Computed values

tetragonal YGdSe2F2 (space group P4mm); r2SCAN; calculated energy band gap: 1.4 eV
orthorhombic Bi2MgCaBa (space group Cmc21); HSE06; calculated energy band gap: 0.6 eV
LaBiO4 (space group C2/c); GW (G₀W₀@r²SCAN); calculated energy band gap: 2.6 eV
Na3LiH4 (space group Cmmm); r2SCAN; calculated energy band gap: 4.3 eV
monoclinic KScSe2O8 (space group C2/m); HSE06; calculated energy band gap: 5.8 eV
orthorhombic CuCs2Br4 (space group Pnma); HSE06; calculated energy band gap: 1.9 eV
rhombohedral Al4Nd3LaO12 (space group R32); HSE06 (remark: 4f levels left out); calculated energy band gap: 5.6 eV
orthorhombic HgCsTe2 (space group Cccm); r²SCAN+rVV10; calculated energy band gap: 0.0 eV